Computed values

Hg3 Se5 Zn2 (Cm, #8), Bi_Hg (site 2 of 3), 1 in every 9 substituted
functional: r²SCAN+D3(BJ)-ATM
remark: doubtful
substitutional energy: 0.39 eV

As4 Cu3 Mg1 Sr2 (C222, #21), Mn_Cu (5-fold site), 1 in every 9 substituted
functional: MACE-MPA-0 (machine-learned potential)
substitutional energy: 0.01 eV

Ge2 Pd3 Pt1 (C2/c, #15), Bi_Ge, 1 in every 8 substituted
functional: PBEsol
substitutional energy: 1.14 eV

Sb4 Sn1 Te7 (P-3m1, #164), Ge_Sb (site 1 of 2), 1 in every 12 substituted
functional: rVV10
remark: doubtful
substitutional energy: 0.14 eV

N1 Sn1 Zr3 (Cmcm, #63), Ti_Sn, 1 in every 6 substituted
functional: HSE06
substitutional energy: 1.68 eV

In7PAs6 (P1), Sb substituting for As (site 2 of 6), 1 in 12
functional: LAK
remark: doubtful: it includes the strain energy of another functional's geometry
substitutional energy: 0.45 eV

Ge2Si (P1), P substituting for Ge (site 2 of 8), 1 in 16
functional: PBEsol
remark: doubtful
substitutional energy: 0.22 eV

Au4 Ga3 Sb3 (P3m1, #156), Zn_Au (site 3 of 4), 1 in every 12 substituted
functional: r²SCAN
substitutional energy: 0.59 eV

monoclinic hafnium selenide (HfSe3) (P2_1/m), Re incorporated on the Se sublattice (site 1 of 3), on 1 of 24 sublattice sites
functional: SG4
remark: doubtful: it includes the strain energy of another functional's geometry
substitutional energy: 1.93 eV

D019 Ti3Sn (P63/mmc), Nb substituting for Sn, 1 in 6
functional: rMS-RPBEl
remark: doubtful: it includes the strain energy of another functional's geometry
substitutional energy: 1.98 eV

α-TiCr2, Lu_Ti, 1 in every 8 substituted
functional: PBEsol
substitutional energy: 1.50 eV

Al3 In2 P3 Sb2 (R3m, #160), Cd_In (next to 1 P and 3 Sb), 1 in every 8 substituted
functional: PBEsol
substitutional energy: -0.10 eV

B20 NiSi, Cd_Ni, 1 in every 16 substituted
functional: LDA
remark: doubtful: it includes the strain energy of another functional's geometry
substitutional energy: 4.26 eV

Al1 Ga2 N3 (Cc, #9), Mn_Al, 1 in every 6 substituted
functional: HSE06
substitutional energy: 3.56 eV

Ga1 La2 Rh4 Sn3 (C222, #21), Bi_Sn (4-fold site), 1 in every 9 substituted
functional: PBEsol
substitutional energy: 0.58 eV

delafossite PtCoO2, sodium substitutional on cobalt, site fraction 1/7
functional: r²SCAN
substitutional energy: 1.19 eV

Mo3 S5 Se3 Ti1 (Cm, #8), Sb_Mo (site 3 of 3), 1 in every 6 substituted
functional: HSE06+D3(BJ)
substitutional energy: 4.18 eV

F2 Na1 O2 V1 (P21, #4), Li_Na, 1 in every 4 substituted
functional: r²SCAN+rVV10
substitutional energy: -0.06 eV

M'-LuTaO4 (P2/c), Mo substituting for Lu, 1 in 4
functional: r²SCAN
substitutional energy: 6.16 eV

In2 Ni3 Se2 (R-3m, #166), N_Se, 1 in every 8 substituted
functional: optB86b-vdW
remark: doubtful: it includes the strain energy of another functional's geometry
substitutional energy: 1.38 eV

vacancy-ordered double perovskite Cs2TeBr6, Se_Br, 1 in every 24 substituted
functional: HSE06
substitutional energy: 2.18 eV

SrNbNO2 (P4mm), Ba substituting for Sr, 1 in 8
functional: optB88-vdW
remark: doubtful: it includes the strain energy of another functional's geometry
substitutional energy: 0.05 eV

Cu5 Ni2 Pt1 (Pbam, #55), Zn_Pt, 1 in every 4 substituted
functional: r²SCAN+SOC
remark: doubtful: it includes the strain energy of another functional's geometry
substitutional energy: -0.17 eV

Mg2 Pd1 Y1 (Cmcm, #63), Pt_Pd, 1 in every 6 substituted
functional: r²SCAN+SOC
remark: doubtful: it includes the strain energy of another functional's geometry
substitutional energy: -0.84 eV